DFT results

compound	symmetry	system	functional	remark	result
amorphous In-Ga-Zn oxide (In:Ga:Zn = 5:1:6)	-	O atom (of those within 4 Å) whose 1s level changes most at an O vacancy holding one H (charge +1)	LAK on r2SCAN geometries	such values missed their lab check; a learned potential made the glass; some sites include a lasting rearrangement of the glass	average absolute ¹⁷O quadrupole coupling constant C_Q for 12 sites 2.80 MHz; lowest absolute value of C_Q(¹⁷O) across 12 sites 1.51 MHz; highest absolute value of C_Q(¹⁷O) across 12 sites 4.95 MHz; 1σ width of the distribution of oxygen-17 quadrupolar coupling (C_Q) magnitudes over 12 sites 1.06 MHz
gas-phase reaction AlCp3 → AlCp2 + Cp	-	-	PBE0-D3(BJ)	-	shortest Al–C bond distance to the departing ligand in the reactant 2.033 angstrom; longest Al-C bond length to the leaving ligand in the reactant 3.364 angstrom; total Wiberg-Mayer bond order to the leaving ligand 0.85; relaxed stretching force constant of the bond being broken 133 N/m; Σq_Bader over the atoms of the leaving ligand, reactant state -0.75 e; non-ZPE-corrected dissociation energy to fragments in their unrelaxed geometries 336 kJ/mol
cobalt disilicide	#225	vanadium-on-silicon substitution	PBEsol + defect scattering theory	not checked against measurements	dρ_0/dc (c → 0) 10.1 μΩ cm per at.%
non-crystalline In-Ga oxide of metal composition In:Ga = 2:1	-	O atom (bonded to 3 In; 2.98 Å from the defect) at an O vacancy holding one H (charge -1; as H on metal; the missing O was bonded to 2 In and 1 Ga; nearest metals In at 1.8 Å, In at 2.2 Å, Ga at 2.9 Å, Ga at 3.2 Å and Ga at 3.2 Å)	r²SCAN	such values missed their lab check; a learned potential made the glass; it may ionize in a larger cell; metals trap two of the electrons, and in HSE06 such forms are almost never as stable as charge +1	oxygen-17 quadrupolar coupling C_Q 2.86 MHz; asymmetry parameter η of the electric field gradient tensor 0.23
product complex of the gas-phase ligand exchange Rh(C2H4)2(acac) + AlH3 → RhH(C2H4)2 + AlH2(acac)	-	singlet; acac: acetylacetonate	PBE0-D3(BJ)//ωB97X-D3(BJ)	not checked against measurements	298 K enthalpy referenced to the isolated reactants -261.0 kJ/mol
V_O defect in the interface region of a-Al2O3 on a-InGa3Zn2O8	-	1.2 Å into the amorphous Al2O3 from interface 1, total charge +1, reaction: H in the O vacancy → the vacancy + H on a nearby anion	r2SCAN + harmonic transition-state theory	one path at one site in one model; only H's modes are counted; no tunnelling; not checked against measurements	k_f,H/k_f,D at 125 °C 2.4; k_f,H/k_f,D at 400 °C 1.8; KIE (k_H/k_D) of the reverse reaction at 125 °C 4.4; KIE (k_H/k_D) of the reverse reaction at 400 °C 2.5
B33 HfNi	-	r2SCAN-relaxed structure, a < c < b	HSE06	-	ballistic-limit conductance per cross-sectional area, current crossing the (111) plane 0.529 ×10¹⁵ S/m²
C(CHC)CCCHCH ring adsorbed on Ru(0001)	-	-	r2SCAN+rVV10//rev-vdW-DF2	the same calculation in rev-vdW-DF2 missed its lab check	formation energy w.r.t. CH4(g) + H2(g) 8.22 eV